DFT results

| Formula | System | Functional | Remark | Result |
|---|---|---|---|---|
| a-SiO2 (4.1 OH/nm²) | reaction [C4H9O3P]H* + Hf(NEtMe)4 → [C4H9O3P]Hf(NEtMe)3* + HNEtMe (Hf(NEtMe)4 = tetrakis(ethylmethylamido)hafnium) at a full inhibitor layer of butylphosphonic acid (bound by BuPO3H2 + OH* → PC4H10O3* + H2O; 3.4 per nm²), 1.45 nm² periodic slab, gas held at 10 Pa | transition-state theory on HSE06-D3(BJ)//r2SCAN+rVV10 | not checked against measurements; from a constrained structure, not a true saddle; one patch of a glass that a learned potential made; the slab has a lower form; the top may be a constrained point on the way into the layer; with estimated vibrations | Arrhenius activation energy of the surface reaction starting from the adsorbed state at 250 °C 0.83 eV; decadic logarithm of the rate coefficient in s⁻¹ for reaction out of the adsorbed state at 250 °C 1.1; log10 γ (γ = reaction probability per collision) at 250 °C -10.7 |
| W(110) (clean surface) | reaction HfCp2Cl2 → C10H9Cl2Hf* + H* (by C-H scission; HfCp2Cl2 = dichlorobis(cyclopentadienyl)hafnium) at a full inhibitor layer of bis(dimethylamino)dimethylsilane (bound by SiMe2(NMe2)2 → SiC4H12N* + C2H6N*; 1.3 per nm²), 1.48 nm² periodic slab, gas held at 10 Pa | transition-state theory on r2SCAN+rVV10 | not checked against measurements; the inhibitors move aside, over an unknown barrier; with estimated vibrations | Arrhenius activation energy of the surface reaction starting from the adsorbed state at 250 °C 1.23 eV; log₁₀ of the Arrhenius prefactor for the surface reaction starting from the adsorbed state, in s⁻¹, at 250 °C 12.0; decadic logarithm of the rate coefficient in s⁻¹ for reaction out of the adsorbed state at 250 °C 0.1; common logarithm of the rate coefficient for the reverse process (per second) at 250 °C 1.6; log10 γ (γ = reaction probability per collision) at 250 °C -14.2 |
| amorphous Si3N4, surface groups: 4.3 NH2/nm² + 4.3 NH/nm² | reaction N-H* + Hf(MeCp)2Me2 → N-Hf(MeCp)2Me* + CH4 (Hf(MeCp)2Me2 = dimethylbis(methylcyclopentadienyl)hafnium) at a full inhibitor layer of acetylacetone (enol) (bound by Hacac + NH2* → C5H7O2* + NH3; 3.4 per nm²), less one molecule per cell,, 1.16 nm² periodic slab, gas held at 10 Pa | transition-state theory on ωB97M-V//r2SCAN+rVV10 | not checked against measurements; its edge-sharing tetrahedra may be unusually reactive; one patch of a glass that a learned potential made; the slab has a lower form; with estimated vibrations | Arrhenius activation energy of the surface reaction starting from the adsorbed state at 250 °C 2.52 eV; decadic logarithm of the rate coefficient in s⁻¹ for reaction out of the adsorbed state at 250 °C -13.0; log10 γ (γ = reaction probability per collision) at 250 °C -22.4 |
| Ru(0001) (clean surface) | reaction Hf(NMe2)4 → C8H23HfN4* + H* (by C-H scission; Hf(NMe2)4 = tetrakis(dimethylamido)hafnium) at a full inhibitor layer of methanethiol (bound by MeSH → CH3S* + ½ H2; 6.3 per nm²), less one molecule per cell,, 1.57 nm² periodic slab, gas held at 10 Pa | transition-state theory on r2SCAN+rVV10 | not checked against measurements; the inhibitors move aside, over an unknown barrier; with estimated vibrations | Arrhenius activation energy of the surface reaction starting from the adsorbed state at 250 °C 0.85 eV; log₁₀ of the Arrhenius prefactor for the surface reaction starting from the adsorbed state, in s⁻¹, at 250 °C 13.1; decadic logarithm of the rate coefficient in s⁻¹ for reaction out of the adsorbed state at 250 °C 4.9; common logarithm of the rate coefficient for the reverse process (per second) at 250 °C 8.8; log10 γ (γ = reaction probability per collision) at 250 °C -10.4 |
| O-MoOCl3*-bearing amorphous Al2O3 surface with 7.2 OH per nm², made by O-H* + MoOCl4 → O-MoOCl3* + HCl | reaction MoOCl3* + H2 → MoHOCl2* + HCl, 1.11 nm² periodic slab, gas held at 10 Pa | transition-state theory on ωB97M-V//r2SCAN+rVV10 | not checked against measurements; one patch of a glass that a learned potential made; the slab has a lower form | Arrhenius activation energy of the surface reaction starting from the adsorbed state at 250 °C 1.11 eV; decadic logarithm of the rate coefficient in s⁻¹ for reaction out of the adsorbed state at 250 °C 0.4; common logarithm of the rate coefficient for the reverse process (per second) at 250 °C 8.0; log10 γ (γ = reaction probability per collision) at 250 °C -12.8 |
| a-HfO2 (6.7 OH/nm²) | reaction [C4H9S]* + Ru(tmm)(CO)3 → [C4H9S]Ru(tmm)(CO)2* + CO (Ru(tmm)(CO)3 = tricarbonyl(trimethylenemethane)ruthenium) at a full inhibitor layer of butanethiol (bound by BuSH + OH* → C4H9S* + H2O; 3.3 per nm²), 1.19 nm² periodic slab, gas held at 10 Pa | transition-state theory on ωB97M-V//r2SCAN+rVV10 | not checked against measurements; an unconfirmed saddle; one patch of a glass that a learned potential made; with estimated vibrations | Arrhenius activation energy of the surface reaction starting from the adsorbed state at 250 °C 1.61 eV; decadic logarithm of the rate coefficient in s⁻¹ for reaction out of the adsorbed state at 250 °C -1.8; common logarithm of the rate coefficient for the reverse process (per second) at 250 °C 4.0; log10 γ (γ = reaction probability per collision) at 250 °C -12.9 |